{"formula": "HCl/hydroxylated β-Ga2O3(010) (HCl coverage 1.5 nm⁻², initial terminal OH 5.8 nm⁻², initial bridging OH 5.8 nm⁻²)", "case": "removal of one surface atom as H2O(g), surface unit cell of 1.37 nm²", "xc": "rev-vdW-DF2//r2SCAN+rVV10", "remark": "not checked against measurements; an upper bound", "energy cost of removal at the easiest site found, with any ligands abstracted from the surface [eV]": 0.93}
{"formula": "clean GaN(10-10)", "case": "surface Ga atom (bonded to 3 N, and to Cl of the adsorbate; 0.2 Å below the adsorbate-free surface's top heavy atom) beside reacted SiMe3Cl (split into C2H6ClSi (on Ga and N) and CH3 (on Ga)), adsorbed at an areal density of 1.01/nm²", "xc": "HSE06 ΔSCF on r2SCAN+rVV10 geometries", "remark": "its lab check passed, but had no case like this; its calibration, in a metal, may not carry over; other products may be lower", "gallium 2p3/2 ionisation energy referred to the adsorbate-free surface's vacuum level after calibration against a single measured line [eV]": 1122.00}